Computed values

We ran HSE06 on r²SCAN+rVV10 geometries on paired La_Hf and V_O at the 180° DW on (100) in o-Hf0.5Zr0.5O2 (Pca2_1) (with the tetragonal pattern reversed and the polar layers in register, cations ordered in planes that alternate along c, charge +1, defect at (0, 0, 0) and (-0.25, -0.25, 0.25) of the non-polar parent's cell, 3-fold O site, one defect per 51 Å² of wall, wall moving with oxygen crossing the cation plane) (remark: not checked against measurements) and found that its barrier to domain-wall motion in the defect-free reference, same wall area is 0.106 eV. We ran PBEsol on r²SCAN+rVV10 geometries on N in place of O at the head-to-tail 90° domain wall on (011) in polar orthorhombic (Pca21) HfO2 (a twin that exchanges b and c, by the operation (a,c,b), charge -1, defect at (0.25, 0.75, 0.25) of the non-polar parent's cell, O site 3-fold in one domain and 4-fold in the other, one defect per 74 Å² of wall, wall moving with oxygen staying in its cation tetrahedron) (remark: not checked against measurements) and found that its barrier to domain-wall motion in the defect-free reference, same wall area is 0.079 eV. We ran PBEsol on r²SCAN+rVV10 geometries on Y in place of Hf paired with a vacancy of O at the 180° domain wall on (100) in polar orthorhombic (Pca21) HfO2 (with the tetragonal pattern kept and the polar layers in register, charge +1, defect at (0, 0, 0) and (0.25, -0.25, -0.25) of the non-polar parent's cell, 3-fold O site, one defect per 51 Å² of wall, wall moving with oxygen staying in its cation tetrahedron) (remark: not checked against measurements; depends on the cell's width) and found that its barrier to domain-wall motion in the defect-free reference, same wall area is 0.321 eV. We ran HSE06 on r²SCAN+rVV10 geometries on La in place of Hf paired with a vacancy of O at the 180° domain wall on (100) in polar orthorhombic (Pca21) HfO2 (with the tetragonal pattern kept and the polar layers in register, charge +1, defect at (0.5, 0, 0.5) and (0.25, -0.25, 0.75) of the non-polar parent's cell, 3-fold O site, one defect per 51 Å² of wall, wall moving with oxygen staying in its cation tetrahedron) (remark: not checked against measurements; depends on the cell's width) and found that its barrier to domain-wall motion in the defect-free reference, same wall area is 0.337 eV. We ran HSE06 on r²SCAN+rVV10 geometries on paired Al_Zr and V_O at the 180° DW on (100) in o-ZrO2 (Pca2_1) (tetragonal order retained and polar layers in registry across the DW, defect charge +1, sites (0, 0, 0) and (0.25, -0.25, 0.25) of the nonpolar reference cell, O site coordination 3, 1 pair/51 Å² of DW, DW propagation by intra-tetrahedral O displacement) (remark: not checked against measurements; depends on the cell's width) and found that its barrier to domain-wall motion in the defect-free reference, same wall area is 0.210 eV. When a hydrogen ion (H⁺, O–H bonded) at a wurtzite ZnO 180° DW (wall plane (11-20)) ((11-20) armchair IDB, defect in the +1 charge state, 116 Å² of wall per defect, wall constrained to stay flat while moving) is calculated with PBEsol on r²SCAN+rVV10 geometries (remark: not checked against measurements), the barrier to domain-wall motion in the defect-free reference, same wall area is 0.956 eV. We ran HSE06 on r²SCAN+rVV10 geometries on Hf dopant on the Al sublattice at the (10-10)-plane 180° domain wall in wurtzite AlN (IDB* zigzag inversion boundary, net charge +1 on the defect, defect density on the wall 1 per 185 Å², wall moving as a whole flat front) (remark: not checked against measurements) and found that its barrier to domain-wall motion in the defect-free reference, same wall area is 5.947 eV. When Sc in place of Al paired with O in place of N at the 180° domain wall on (21-30) in wurtzite AlN (an IDB* with a kink every 2½ cells, whose step moves those kinks, charge +1, defect at (0.333, 0.667, 0) and (-0.333, 0.333, 0) of the non-polar parent's cell, one defect per 123 Å² of wall) is calculated with HSE06 on r²SCAN+rVV10 geometries (remark: not checked against measurements), the barrier to domain-wall motion in the defect-free reference, same wall area is 1.497 eV. We ran HSE06 on r²SCAN+rVV10 geometries on paired Si_Hf and V_O at the 180° DW on (010) in o-Hf0.5Zr0.5O2 (Pca2_1) (unchanged tetragonal pattern, no offset of the polar layers, alternating (001) cation layers, defect complex of charge 0 at (0, 0, 0) and (0.25, -0.25, 0.25) in the nonpolar parent's unit cell, 3-coordinated O site, one complex per 53 Å² of domain wall, wall propagating by O shifts within the same cation tetrahedron) (remark: not checked against measurements) and found that its barrier to domain-wall motion in the defect-free reference, same wall area is 0.145 eV. We ran r²SCAN+rVV10 on paired Y_Hf and V_O at the 180° DW on (100) in o-Hf0.5Zr0.5O2 (Pca2_1) (with the tetragonal pattern reversed and the polar layers in register, cations ordered in planes that alternate along c, charge +1, defect at (0, 0, 0) and (-0.25, -0.25, 0.25) of the non-polar parent's cell, 3-fold O site, one defect per 51 Å² of wall, wall moving with oxygen crossing the cation plane) (remark: not checked against measurements) and found that its barrier to domain-wall motion in the defect-free reference, same wall area is 0.112 eV. When Fe in place of Ti at the 180° domain wall on (100) in tetragonal PbTiO3 (with a and b clamped to SrTiO3, charge -1, defect at (0.5, 0.5, 0.5) of the non-polar parent's cell, one defect per 65 Å² of wall, wall moving held flat) is calculated with LDA on r²SCAN+rVV10 geometries (remark: not checked against measurements; may not be converged with the cell's length), the barrier to domain-wall motion in the defect-free reference, same wall area is 0.360 eV. We ran r²SCAN+rVV10 on paired La_Zr and V_O at the 180° DW on (010) in o-ZrO2 (Pca2_1) (Pbca-type DW (tetragonal-mode reversal, no polar-layer shift), charge state +1, complex at (0, 0, 0) and (-0.25, -0.25, 0.25) of the nonpolar parent, 3-coordinate O site, 54 Å² of DW per complex, DW migration with O crossing the cation plane) (remark: not checked against measurements) and found that its barrier to domain-wall motion in the defect-free reference, same wall area is 0.656 eV. When a proton bonded to O at the 180° domain wall on (010) in polar orthorhombic (Pca2₁) HfO2 (with the tetragonal pattern reversed and the polar layers in register, which is locally Pbca, charge +1, defect at (0.25, 0.25, 0.25) of the non-polar parent's cell, 4-fold O site, one defect per 53 Å² of wall, wall moving with oxygen staying in its cation tetrahedron) is calculated with r²SCAN+rVV10 (remark: not checked against measurements), the barrier to domain-wall motion in the defect-free reference, same wall area is 2.124 eV. When Al substituting for Hf at the 180° domain wall on (010) in ferroelectric orthorhombic (Pca2_1) Hf0.5Zr0.5O2 (with the tetragonal pattern reversed and the polar layers in register, which is locally Pbca, cations ordered in planes that alternate along c, at +1% biaxial strain across the polar axis, charge -1, defect at (0, 0, 0) of the non-polar parent's cell, one defect per 53 Å² of wall, wall moving with oxygen crossing the cation plane) is calculated with HSE06 on r²SCAN+rVV10 geometries (remark: not checked against measurements), the barrier to domain-wall motion in the defect-free reference, same wall area is 0.897 eV. We ran r²SCAN+rVV10 on an O vacancy at the 180° domain wall on (100) in polar orthorhombic (Pca2₁) Hf0.5Zr0.5O2 (with the tetragonal pattern reversed and the polar layers in register, cations ordered in planes that alternate along c, charge +1, defect at (0.25, 0.75, 0.25) of the non-polar parent's cell, 3-fold O site, one defect per 51 Å² of wall, wall moving with oxygen crossing the cation plane) (remark: not checked against measurements) and found that its barrier to domain-wall motion in the defect-free reference, same wall area is 0.112 eV. When Sr substituting for Hf at the 180° domain wall on (010) in ferroelectric orthorhombic (Pca2_1) HfO2 (opposite tetragonal-mode signs in the two domains, no polar-layer offset (locally Pbca), q = -2, defect at nonpolar parent coordinates (0, 0, 0), 53 Å² of DW per defect, DW motion with O crossing the cation plane) is calculated with PBEsol on r²SCAN+rVV10 geometries (remark: not checked against measurements), the barrier to domain-wall motion in the defect-free reference, same wall area is 0.806 eV. We ran HSE06 on r²SCAN+rVV10 geometries on paired Y_Zr and V_O at the 180° DW on (100) in o-ZrO2 (Pca2_1) (with the tetragonal pattern reversed and the polar layers in register, charge +1, defect at (0, 0, 0) and (0.25, -0.25, 0.25) of the non-polar parent's cell, 3-fold O site, one defect per 51 Å² of wall, wall moving with oxygen crossing the cation plane) (remark: not checked against measurements) and found that its barrier to domain-wall motion in the defect-free reference, same wall area is 0.079 eV. We ran PBEsol on r²SCAN+rVV10 geometries on the Al_Hf–V_O defect pair at a 90° head-to-tail domain wall on the (011) plane of ferroelectric HfO2 (Pca21) (a twin that exchanges b and c, by the operation (a,c,b), charge +1, defect at (0, 0, 0) and (0.25, -0.25, -0.25) of the non-polar parent's cell, 3-fold O site, one defect per 74 Å² of wall, wall moving with oxygen staying in its cation tetrahedron) (remark: not checked against measurements) and found that its barrier to domain-wall motion in the defect-free reference, same wall area is 0.079 eV. We ran r²SCAN+rVV10 on a proton bound to O at the 180° domain wall on (100) in tetragonal PbTiO3 (SrTiO3-clamped a and b axes, net charge +1 on the defect, crystal coordinates (0.5, 0, 0.5) in the non-polar parent cell, defect density on the wall 1 per 65 Å², wall moving as a whole flat front) (remark: not checked against measurements) and found that its barrier to domain-wall motion in the defect-free reference, same wall area is 0.317 eV. We ran LDA on r²SCAN+rVV10 geometries on a vacancy of Li at the 180° domain wall on (11-20) in R3c LiTaO3 (the Y wall, charge -1, defect at (0.25, 0.25, 0.25) of the non-polar parent's rhombohedral cell, one defect per 81 Å² of wall) (remark: not checked against measurements) and found that its barrier to domain-wall motion in the defect-free reference, same wall area is 0.126 eV. We ran r²SCAN on r²SCAN+rVV10 geometries on Yb in place of Hf at the 180° domain wall on (010) in polar orthorhombic (Pca21) Hf0.5Zr0.5O2 (with the tetragonal pattern reversed and the polar layers in register, which is locally Pbca, cations ordered in planes that alternate along c, charge -1, defect at (0, 0, 0) of the non-polar parent's cell, one defect per 53 Å² of wall, wall moving with oxygen crossing the cation plane) (remark: not checked against measurements) and found that its barrier to domain-wall motion in the defect-free reference, same wall area is 0.774 eV. When Si in place of Al at the 180° domain wall on (21-30) in wurtzite AlN (an IDB* with a kink every 2½ cells, whose step moves those kinks, at -2% biaxial strain across the polar axis, charge +1, one defect per 81 Å² of wall) is calculated with r²SCAN on r²SCAN+rVV10 geometries (remark: not checked against measurements), the barrier to domain-wall motion in the defect-free reference, same wall area is 1.248 eV. When Er substituting for Hf at the 180° domain wall on (010) in ferroelectric orthorhombic (Pca2_1) Hf0.5Zr0.5O2 (wall propagation by O passage through the cation plane, tetragonal mode flipped with zero polar-layer shift (local Pbca stacking), (001)-layered cations, defect charge -1, located at (0, 0, 0) of the nonpolar prototype cell, areal defect density 1/(53 Å²)) is calculated with r²SCAN+rVV10 (remark: not checked against measurements), the barrier to domain-wall motion in the defect-free reference, same wall area is 0.743 eV. We ran r²SCAN+rVV10 on an O vacancy at the 180° domain wall on (11-20) in wurtzite ZnO ((11-20) armchair IDB, defect in the +2 charge state, 116 Å² of wall per defect, wall constrained to stay flat while moving) (remark: not checked against measurements) and found that its barrier to domain-wall motion in the defect-free reference, same wall area is 0.975 eV.